Calculations on Y₂Co₂CIn₂ [C2/m, #12] (at 5 GPa) with MGGAC yield a density of states within about 0.2 eV of the Fermi level of 0.563 states/eV per atom.
With r2SCAN, we obtain for BaY2FeO6 [R-3] a volume of 14.8 Å³ per atom.
With r2SCAN, we obtain for CrNaCs₂I₆ [P3̄m1, #164] an energy of formation of -1.42 eV per atom.
With MS0, we obtain for Ti4Ag3AuHg8 [I4/mmm] a density of states within about 0.4 eV of the Fermi level of 0.604 states/eV per atom, a spin polarisation near the Fermi level of 21.11 % and a largest spin moment on one atom of 1.334 μB.
Calculations on Heusler TiRu2Ga [Fm-3m] with rSCAN yield a density of states within about 0.2 eV of the Fermi level of 0.829 states/eV per atom and a mean Fermi velocity of 3.495 10⁵ m/s.
With rev-vdW-DF2, we obtain for δ-GaSe ([11̄00]–[112̄0] shear strain: +3%) a mean electron mass of 0.10 electron masses. In experiments on unstrained GaSe (hexagonal, P63/mmc), the electron mass is 1.6 m_e (along c).
Calculations on IrRuSr₈O₁₂ [R3̄, #148] with PBEsol yield a largest spin moment on one atom of 1.572 μB.
Calculations on Ta3V3N10 [Amm2] (+1% biaxial strain in the (001) plane) with r2SCAN yield a lattice constant a of 10.06 Å, a lattice constant b of 3.873 Å, a lattice constant c of 9.786 Å, a density of 7.276 g/cm³, a mean distance to the nearest neighbour of 1.906 Å and a shortest distance from Ta to its first shell of neighbours of 1.994 Å.